Calculated properties

Within DFT (r2SCAN), LaPdMnGe<sub>2</sub> (I-4m2) (biaxially strained by +2% in the (110) plane, cell otherwise fixed) is found to have a lowest optical phonon at the zone centre (negative if imaginary) of 64.78 cm⁻¹.

LuZn<sub>2</sub>In (Fm-3m) was studied in hybrid DFT (HSE06), where its lowest optical phonon at the zone centre (negative if imaginary) equals 107.0 cm⁻¹.